HISS predicts that neutral boron at an interstitial site in SrMg4Ga2 (Cmmm) (42-atom cell) has a density of states within about 0.4 eV of the Fermi level of 0.320 states/eV per atom. rev-vdW-DF2 predicts that a nanosheet of CdSn5O6 (Pm) (1 layer) has a computed band gap of 1.46 eV. PET-OMAD-S (machine-learned potential) predicts that KCNSe(010) (Pbcm) (10.0 Å film) has a surface energy of 0.17 J/m². HSEsol predicts that CdMo11Ir4 (P1) (middle pair) (remark: doubtful: it includes the strain energy of another functional's geometry) has an interaction energy of the pair (negative for attraction) of 0.434 eV. HSE predicts that a nanosheet of Bi2In2Sb2Te9 has an ionization potential of 5.36 eV. HSE12s gives the (110) surface of Ir4Rh4Ni (I4/mmm) (11.3 Å film) a density of states within about 0.2 eV of the Fermi level of 0.786 states/eV per atom. DFT-LDA predicts that Mn2IrAl(110) (F-43m) (8.3 Å film) has a density of states within about 0.2 eV of the Fermi level of 1.041 states/eV per atom, a spin polarisation near the Fermi level of -38.81 % and a largest spin moment on one atom of 3.966 μB. MS-PBEl predicts that CrPt5 (Cmmm) has a net magnetic moment of 0.48 μB per atom. HSE12s gives ordered AlP0.8Sb0.2 (Cm) a computed band gap of 1.22 eV. HSE12s+SOC predicts that a thin (11-20)-oriented layer of CaLa2P (about 8 Å thick (on the ordered crystal's own axes)) has a computed band gap of 0.00 eV. GGA-PBEsol predicts that PtSeTe (P3m1) has a formation energy of -0.41 eV per atom. GGA-PBEsol predicts that a thin (001)-oriented layer of Ir2Rh (about 11 Å thick, with Co for the outermost Rh) has a net magnetic moment of 0.17 μB per atom. r²SCAN predicts that manganese on the silicon site (site 1 of 3) in Fe11Si5 (Pm-3m) (1 in 10) (remark: doubtful: it includes the strain energy of another functional's geometry) has a substitution energy of 0.09 eV. r²SCAN predicts that Ra2CaWO6(110) (Fm-3m) (6.0 Å film) has an electron affinity of 2.09 eV. optB88-vdW gives CuBiS2(100) (Fdd2) (7.6 Å film) (remark: doubtful: it includes the strain energy of another functional's geometry) a surface energy of 0.36 J/m². DFT-LDA predicts that Zr4Ti2NbBi (Amm2) (remark: doubtful: it includes the strain energy of another functional's geometry) has a formation energy of -0.03 eV per atom. PBEsol+DMFT gives neutral lithium at an interstitial site in V2SnO6 (P-31m) (27-atom cell) a largest lasting moment of a d shell in the paramagnet of 0.859 μB and a largest instantaneous moment of a d shell of 1.623 μB. optPBE-vdW gives C substituting for O (4-fold site) in Ca2Ga2O5 (Ima2) (1 in 20) a net spin moment of the cell of 2 μB and a largest spin moment on one atom of 0.778 μB. HSE12s predicts that a nanosheet of ordered MoSe1.5Te0.5 (P2/m) (3 layers) (remark: doubtful) has an ionization potential of 5.56 eV. r²SCAN gives PtSnMoS6 (P312) (remark: doubtful: the gap is so narrow that the bands may be inverted) a mean electron effective mass of 0.76 electron masses. r²SCAN predicts that antimony on the arsenic site (site 4 of 4) in InGa6As7 (Imm2) (1 in 14) has a substitution energy of 0.59 eV. r2SCAN+SOC gives Ta5Cu4Ge4 (P-1) a density of states within about 0.4 eV of the Fermi level of 0.274 states/eV per atom. GGA-PBEsol predicts that tantalum on the niobium site (site 2 of 2) in Nb3SnS6 (P6_322) (1 in 12) has a density of states within about 0.4 eV of the Fermi level of 0.327 states/eV per atom. HSE gives Fe2PtNi4(010) (Cm) (5.1 Å film) a net magnetic moment of 1.52 μB per atom. HSE03+SOC predicts that Zr4Ta2Si5 (C2/m) has a volume of 19.6 Å³ per atom. GGA-PBEsol gives the (100) surface of CaPdZn2Ge (Imm2) (4.1 Å film) a surface energy of 1.04 J/m². DFT-LDA predicts that SnBr2(10-10) (P6_3/m) (14.3 Å film) has an ionization potential of 6.54 eV. revTPSS predicts that GeO2(100) (Pnma) (9.7 Å film) has an electron affinity of 4.00 eV. GGA-PBEsol gives the (100) surface of YMnVSi2 (I-4m2) (5.7 Å film) (remark: doubtful: the cells may be in different spin or electronic states, so their differences needn't come from the stated change) a net magnetic moment of 0.39 μB per atom. r2SCAN+D3(BJ) gives a nanosheet of MgWO4 (C2/c) (2 layers) a cleavage energy of 0.45 J/m². r²SCAN predicts that a neutral N vacancy (site 3 of 3) in Zr4N3 (R3m) (28-atom cell, Zr-rich) has a formation energy of -0.35 eV. vdW-DF3-opt1 predicts that Au6CuAl2 (Fmmm) has a computed band gap of 0.00 eV.